Computed values

## Ta–O bond cleavage in TaO(OH)<sub>2</sub>-OTaO(OH)<sub>2</sub> (a cluster model of Ta<sub>2</sub>O<sub>5</sub>) by HF<sub>2</sub>⁻ in aqueous solution, 6 additional explicit H₂O, etchant at 1 mol L⁻¹, path starting with binding of the new group at the metal center
B3LYP-D4/C-PCM results
remark: this method missed its lab check; rough, as its top isn't a saddle; the metal has fewer neighbors than in many solids, so may react far more easily than its film; the metal may hold too few waters; ωB97M-V's barriers on metals are below measured ones; forms with a further bridge, which can be much lower, were left out
Gibbs free energy increase at 25 °C between the two points that define the ωB97M-V barrier: 60.5 kJ/mol

## aqueous cleavage of the Si-Si bond of Si(OH)-Si at a corner of a ten-atom cage cut from silicon and capped with H, as on a (111) face (a cluster model of silicon) by water (helped by H3PO4), 3 additional explicit water molecules, 1 M etchant, associative pathway, not the lowest path found
r²SCAN-D4/SMD//B3LYP-D4 results
remark: this method missed its lab check; the vibrations don't confirm a saddle
largest free energy barrier at 25 °C measured from the reactants or any preceding minimum: 110.3 kJ/mol

## Ti(NMe2)4 adsorbed on hydroxylated β-Ga2O3(010), with 5.8 terminal OH and 5.8 bridging OH per nm², coverage 0.73 per nm², reacted: TiC8H25N4 (with H from the surface, on O)
HSE06-D3//r²SCAN+rVV10 results
remark: not checked against measurements; other products may be lower
adsorption energy with surface reaction, referenced to the gas-phase molecule (exothermic negative): -1.54 eV

## amorphous ternary oxide containing gallium and zinc in a mole ratio of 1 to 1, Zn atom (bonded to 4 O at 1.95 to 2.11 Å), undefected host, quenched structure no. 6
HSE06 on r²SCAN geometries results
remark: such values missed their lab check; a learned potential made the glass
⁶⁷Zn quadrupolar coupling constant C_Q: 35.2 MHz

## NH3 adsorbed on Ir(211) precovered with 1.6 acac per nm², 1.82 nm² cell, acac: acetylacetonate
RPBE//rev-vdW-DF2 results
remark: the same calculation in rev-vdW-DF2 missed its lab check on clean surfaces; the layer rearranges into a lower form than its reference; the search may have missed a lower arrangement of the layer; the clean surface's cell may differ in width
change in adsorbate binding energy from the clean surface (positive = weakened, negative = strengthened): 0.09 eV

## zinc-blende GaAs (F-43m), Be–vacancy complex (Be<sub>Ga</sub>–V<sub>As</sub>), net spin moment: 1 μB for charge -1, 0 μB for charge -2
r2SCAN results
remark: one charge is never the lowest (negative U); the pair isn't bound at some charges
offset ΔQ of the potential energy curve minima for charge states -1 and -2: 8.13 amu^½ Å
maximum atomic displacement between charge states -1 and -2: 0.71 angstrom

## Al diffusion along the coincidence interface of Cu(111) with Ta-terminated trigonal Ta2N(0001), matched at 13:9 surface cells, rotated by 13.9°, Ta2N strained by -1.2% and -1.2%
r2SCAN results
remark: this method missed its lab check; an idealized interface
Al_Cu–V_Cu pair migration barrier along [-101]: 1.31 eV
Al_Cu–V_Cu pair migration barrier along [1-21]: 1.31 eV

## borophosphosilicate glass with three B and two P to 14 Si (modelled as Si28B6P4O75), reaction Si-O + HBr → Si-Br + H-O of one molecule with one Si-O bond, at one 1.62 Å bond picked for a low transition state, with the attacked Si bonded to 4 O, and the leaving O to 2 Si at an angle of 137° to the bond
PBE0-D3(BJ) on r²SCAN+rVV10 geometries results
remark: the same calculation in r2SCAN+rVV10 missed its lab check on reaction energies; the glass is a bond-switching model
ΔE<sub>rxn</sub> (vs. free molecule + empty glass, negative = favourable): 0.66 eV

## Os (P6<sub>3</sub>/mmc), substitutional Cr impurity
PBEsol on r²SCAN geometries results
remark: not checked against measurements
dissolution energy of Cr, referenced to bulk Cr: -0.22 eV

## GaN (P63mc) with Zr on 2.78% of the Ga sites (1.2×10²¹ cm⁻³), periodic array of neutral dopants, at the undoped r2SCAN lattice, no spin-orbit coupling
TASK on r²SCAN geometries results
remark: not checked against measurements
Fermi energy measured from the bottom of the conduction band in the dopant-free host with as many added electrons and a uniform neutralizing background: 1.334 eV

## clean (111) surface of Cu<sub>2</sub>O, reaction Cu* + TaCl5(g) → [1 Ta in Cu's place, with 4 Cl adsorbed]* + CuCl(g) at a top Cu atom (originally bonded to 1 O), 1.24 nm² slab cell
rev-vdW-DF2//r²SCAN+rVV10 results
remark: not checked against measurements; a state may be metastable; another spin state is close in energy; its electronic state is in doubt; the new atom lies far from the old one's site
calculated reaction energy of the conversion reaction: -1.34 eV

## a-InGaZnO (In:Ga:Zn = 5:1:3), O atom (bonded to 4 In; 2.89 Å from the defect) at an O vacancy holding one H (charge -1; as H on metal; the missing O was bonded to 2 In and 2 Zn; nearest metals Zn at 1.7 Å, Zn at 2.0 Å, In at 2.3 Å, In at 2.4 Å and Ga at 3.5 Å)
LAK on r²SCAN geometries results
remark: such values missed their lab check; a learned potential made the glass; it may ionize in a larger cell; metals trap two of the electrons, and in HSE06 such forms are almost never as stable as charge +1
nuclear quadrupole coupling constant C_Q of ¹⁷O: -2.99 MHz